The reaction Hf(NEtMe)4 → C12H31HfN4* + H* (by C-H scission, with further changes of bonds; Hf(NEtMe)4 = tetrakis(ethylmethylamido)hafnium) on bare C54-TiSi2(001) (1.57 nm² cell) was studied in rev-vdW-DF2//r²SCAN+rVV10 (remark: r2SCAN+rVV10 missed its lab check on barriers; includes a rearrangement of the surface; other bonds change too; the slab has a lower form), where its energy barrier with respect to the adsorbed state equals 1.08 eV.